- Al₅PAs₃Sb (R3m, rhombohedral), neutral Sb_As defect (site 2 of 3), relative to the pure elements, supercell of 70 atoms: SevenNet-0 (machine-learned potential) energy of formation 0.75 eV
- Al₂SeS, neutral V_Se defect in a sheet, relative to the pure elements, supercell of 36 atoms: r2SCAN (remark: doubtful: it includes the strain energy of another functional's geometry) energy of formation 3.07 eV
- NiAsP (Pca2₁, orthorhombic), neutral V_Ni defect, relative to the pure elements, supercell of 24 atoms: PET-OMat-S (machine-learned potential) energy of formation 3.32 eV
- AlGaScN₃ (Imm2, orthorhombic), neutral V_N defect (site 2 of 3), relative to the pure elements, supercell of 30 atoms: PET-OMat-S (machine-learned potential) energy of formation 3.05 eV
- AlIn₅N₆ (P3m1, trigonal), neutral V_In defect (site 1 of 5), relative to the pure elements, supercell of 36 atoms: PBE (remark: doubtful: it includes the strain energy of another functional's geometry) energy of formation 5.94 eV
- CdFeCs₂C₆N₆ (Fm3̄m, cubic), neutral C_N defect, relative to the pure elements, supercell of 32 atoms: PET-OMat-S (machine-learned potential) energy of formation 3.69 eV
- InGaAlAs3 (Pmm2), neutral In vacancy (site 1 of 2), 24-atom cell, from the pure elements: LDA energy of formation 3.32 eV
- yttrium hexaboride (Pm3̄m, cubic), neutral V_Y defect, supercell size: 28 atoms, chemical potential limit: Y-rich: PBEsol (remark: doubtful: it includes the strain energy of another functional's geometry) energy of formation 3.35 eV
- TiSnSe2Te2 (Pm), neutral Sn-on-Ti antisite, 24-atom cell, from the pure elements: rev-vdW-DF2 energy of formation 2.16 eV
- WTaN₂ (Pmm2, orthorhombic), neutral Ta_W defect, relative to the pure elements, supercell of 32 atoms: PET-OMat-S (machine-learned potential) energy of formation -1.94 eV
- CsCaH3 (R-3m), neutral H vacancy, under -1% of biaxial strain in the (111) plane (on the ordered crystal's own axes), 45-atom cell, from the pure elements: PBE+D4 (remark: doubtful: it includes the strain energy of another functional's geometry) energy of formation 1.68 eV
- Cd2SSe (P3m1), neutral S interstitial, 36-atom cell, from the pure elements: MACE-MPA-0 (machine-learned potential) energy of formation 1.31 eV